rev-vdW-DF2 run on transition state for diffusion of P into the Si-terminated C54-TiSi2(111) surface, axes a < b < c, 1.5 P atoms/nm², between its most stable site up to 2.15 Å deep and that 2.15 to 4.3 Å deep (remark: the clean surface is partly reconstructed; the saddle leads to a state with a displaced host atom) finished: nearest P–Si separation = 2.22 Å